Computed values

Within HSE06, InHCl (Immm) (in the InHBr lattice) is found to have a theoretical bandgap of 2.67 eV.

Within GLLB-SC, Ag2Ga2S3Te (C2) (-3% (001) biaxial strain) is found to have a theoretical bandgap of 2.03 eV.

WTaAl2 (Cmmm) (in the TiTaAl2 lattice) was studied in LDA, where its mean density of states in a window of roughly ±0.2 eV centred on EF equals 0.594 states/eV per atom and its average vF equals 5.473 10⁵ m/s.

Within PET-OMat-S (machine-learned potential), stannite Cu2HgSnSe4 (I-42m) is found to have a ΔEf of -0.27 eV/atom.

Within HSE06, Ba4N2BrI (R-3m) is found to have a theoretical bandgap of 1.96 eV.

Within WC, KIrO2 (P63/mmc) is found to have a mean atomic volume of 12.8 Å^3/atom.

Within HSE06, Cu2GaScTe4 (I-4) (remark: doubtful: it includes the strain energy of another functional's geometry) is found to have a ΔEf of -0.60 eV/atom.

CdRuNiPb (F-43m) was studied in PBEsol (remark: without LO-TO splitting), where its highest optical phonon frequency at Γ equals 178 1/cm.

Cd2Be4S5Se (R3m) was studied in LDA+U, where its mean atomic volume equals 17.4 Å^3/atom.

CoNi2Al3 (P-3m1) was studied in r2SCAN, where its mean atomic volume equals 11.6 Å^3/atom.

Zn7SeTe6 (R3m) was studied in LDA, where its ΔEf equals -0.45 eV/atom.

Within LDA, TiHfO4 (I41/a) is found to have a lowest zone-centre optic mode frequency (negative when imaginary) of 112.8 1/cm.

TiZn2Si (P4/mmm) was studied in r2SCAN, where its mean density of states in a window of roughly ±0.2 eV centred on EF equals 0.275 states/eV per atom and its average vF equals 6.665 10⁵ m/s.

ZrPtNi4 (F-43m) was studied in r2SCAN, where its mean density of states in a window of roughly ±0.2 eV centred on EF equals 0.941 states/eV per atom.

Within HSE06, RbBaP (F-43m) is found to have a theoretical Eg^dir of 1.891 eV and a directionally averaged hole effective mass (harmonic mean) of 1.187 m_0.

Within PBEsol, YTiWIr2 (I-4m2) is found to have an electron-phonon resistivity at 300 K of 24.3 μΩ-cm.